DFT results

| Formula | System | Theory | Remark | Result |
|---|---|---|---|---|
| amorphous SiO2 surface at a coverage of 4.1 OH per nm² | F atom (in F3W; bonded to W; accepting an H bond from O; one of 3 alike) of the adsorbed product of the step O-H* + (O)2WF4* → (O)3WF3* + HF (earlier: WF6 binds at O-H and loses F as HF, then the grafted group loses F as HF to another O-H), at a coverage of 0.69/nm² | r²SCAN on r²SCAN+rVV10 geometries | one small patch, and a learned potential made the glass; the surface is metastable, as it has a lower form; the product may have lower forms | ground-state Bader charge of F -0.64 e; net Bader charge of the core-ionized fluorine atom, core-hole charge included 0.03 e; screening electrons gained by the adsorbate with the core hole (Bader count, which overstates charge transfer) 0.34; spread of the F 1s initial-state shifts across like atoms (highest minus lowest) 0.12 eV |
| Al2O3 (amorphous, 7.2 surface F per nm²) | F atom (bonded to Al of the surface) of intact adsorbed NF3, at a coverage of 0.90/nm² | r²SCAN on r²SCAN+rVV10 geometries | one small patch, and a learned potential made the glass; the surface is metastable, as it has a lower form; partly dissociated, with a bond stretched by over 18%; at best metastable, as a reacted form is lower; less sure, as electrons probably drifted into a level that the hole pulls down | net Bader charge of the core-ionized fluorine atom, core-hole charge included 0.04 e; screening electrons gained by the adsorbate with the core hole (Bader count, which overstates charge transfer) 0.38 |
| β-Si3N4(0001) with 6.0 NH2 and 6.0 NH per nm² | F atom (bonded to N of the surface) of reacted ClF3 (split into ClF2 (with no bond to the surface) and F (on N)), coverage 0.67 per nm² | r²SCAN on r²SCAN+rVV10 geometries | other products may be lower; less sure, as electrons probably drifted into a level that the hole pulls down | net Bader charge of the core-ionized fluorine atom, core-hole charge included 0.15 e; screening electrons gained by the adsorbate with the core hole (Bader count, which overstates charge transfer) 0.45 |
| m-HfO2 | nearest-neighbor F_O–Va_O pair, charge +1, on the O site with 4 Hf at 2.14 to 2.25 Å and the O site with 3 Hf at 2.04 to 2.14 Å, atom: F with 3 Hf at 2.15 to 2.28 Å and 6 O at 2.48 to 2.77 Å, part of the defect | r2SCAN | - | ground-state Bader charge of F -0.80 e |